First-principles data

Al2CoCuRu2Ti2 (P-4m2) (P-4m2 order with 33% unlike pairs) was studied in r2SCAN+rVV10 (remark: doubtful), where its relative energy vs. the P-4m2 ordering with 100% heteroatomic pairs equals -27.89 meV/atom.
Within vdW-DF2, HfTiNi2Cu2In2 (I-4) (remark: doubtful: it includes the strain energy of another functional's geometry) is found to have a relative energy vs. the P-4m2 ordering with 100% heteroatomic pairs of 63.52 meV/atom.
ZrTiPd2Si2 (I-4) was studied in r2SCAN+rVV10 (remark: doubtful: it includes the strain energy of another functional's geometry), where its relative energy vs. the P-4m2 ordering with 100% heteroatomic pairs equals 509.4 meV/atom.
Within DFT-PBEsol, Ga2HfMg2Rh2Zr (Fmm2) (remark: doubtful) is found to have a relative energy vs. the P-4m2 ordering with 100% heteroatomic pairs of 28.74 meV/atom.
Al2IrMn2PtRh2 (P-4m2) (P-4m2 order with 67% unlike pairs) was studied in HSEsol (remark: doubtful: it includes the strain energy of another functional's geometry), where its relative energy vs. the P-4m2 ordering with 100% heteroatomic pairs equals 9.436 meV/atom.